With HSE06+SOC, we obtain for holes in K2Se2O7 in C2/c (remark: The holes are so heavy that they may hop rather than move in bands, which the calculation assumes) a Seebeck coefficient at 900 K (doping 1e+18 per cm³) of 868 μV/K, a Seebeck coefficient at 900 K (doping 1e+19 per cm³) of 669 μV/K, a Seebeck coefficient at 900 K (doping 1e+20 per cm³) of 471 μV/K and a Seebeck coefficient at 900 K (doping 1e+21 per cm³) of 272 μV/K.
With r²SCAN+U, we obtain for CaMnSiO4 in Pnma (at 300 K) a frequency below which heat is carried (50%) of 62 cm-1 and a frequency below which heat is carried (90%) of 199 cm-1.